Computed values

1. face-centered cubic La: rSCAN (remark: doubtful) density of states within about 0.2 eV of the Fermi level 1.861 states/eV per atom
2. CuNi2Sn (space group No. 123), P4/mmm configuration, 67% heteroatomic pairs: PBE formation energy -0.1 eV per atom
3. Ba5O15V4 (space group No. 164): PBE+U largest spin moment on one atom 0.000 μB
4. Ga2InP3 (space group No. 156), -3.6% biaxial strain parallel to (11-20): GFN1-xTB (tight binding) volume 22 Å³ per atom
5. MoSi2-type Au2Al (space group I4/mmm): r2SCAN volume 16 Å³ per atom
6. Co4GeSi3 (space group R3): PBE lowest optical phonon at the zone centre (negative if imaginary) 172.0 cm⁻¹
7. C12InLi (space group No. 191): MACE-MPA-0 (machine-learned potential) (remark: doubtful: it relaxed to a cell whose proportions differ from the given one's by over 8%) lowest optical phonon at the zone centre (negative if imaginary) -72.22 cm⁻¹
8. O5Sc2Zn2 (space group No. 194), -2.25% biaxial strain parallel to (11-20): PBE volume 12 Å³ per atom